DFT results

When wurtzite GaN (P63mc) (-2% uniaxial strain along [0001]) is calculated with LDA, the strain energy is 5.038 meV atom⁻¹ and the σ_uniaxial (tensile > 0) is -7.165 GPa.